BaSrMnO4 (I4mm) / MS-PBEl (remark: doubtful: it includes the strain energy of another functional's geometry) / heat of formation: -2.44 eV/atom
RuZrNbN2 (R3m), -3% uniaxial strain along [0001], other dimensions held / rSCAN / D(E) averaged from about 0.2 eV below to about 0.2 eV above EF: 0.571 states/eV per atom